Calculated properties

| crystal | space group | system | functional | remark | result |
|---|---|---|---|---|---|
| NH₃ adsorbed on the Ni(111) surface | - | - | r²SCAN+rVV10//rev-vdW-DF2 | the same calculation in rev-vdW-DF2 missed its lab check | chemisorption or physisorption energy (negative if bound) -1.05 eV |
| Si-terminated C49-TiSi₂(021) slab (cell edges a < c < b) with adsorbed HCHO | - | - | rev-vdW-DF2 | the surface itself rearranges | change in zero-point vibrational energy (ZPVE) upon adsorption 0.11 eV; Bader net charge Q_ads -1.20 e; ΔΦ_ads at an area of 1.36 nm² per adsorbate -0.24 eV; highest harmonic wavenumber of the adsorbate 2987 cm-1 |
| clean Ir(111) | - | surface Ir atom (bonded to 9 Ir, and to Al of the adsorbate; level with the adsorbate-free surface's top heavy atom) beside intact adsorbed AlMe2Cl, adsorbate coverage of 0.98 per nm² | RPBE ΔSCF on r²SCAN+rVV10 geometries | its lab check passed, but had no case like this; partly dissociated, with a bond stretched by over 18% | BE(Ir 4f7/2) relative to the Fermi edge with single-line experimental calibration 60.30 eV; Ir 4f7/2 core-level shift with respect to the substrate line -0.51 eV |
| Al | Fm3̄m, no. 225 | free-standing 1.15 nm thick (111) film, 5 atomic planes, ordered array of 7.3 F adatoms per nm² on the upper surface, at 300 K, current flow in the [12̄1] direction | RPBE on rescaled r²SCAN geometries | not checked against measurements | width-normalized ballistic conductance 17.1 G₀/nm; area-specific ballistic conductance G_bal/A 1.13 ×10¹⁵ S/m²; per-area ballistic conductance ratio (G/A)/(G/A)_bulk 0.764; conductivity relative to bulk at the same constant relaxation time 0.562; ballistic conductance relative to the clean film along the same crystal direction 0.822 |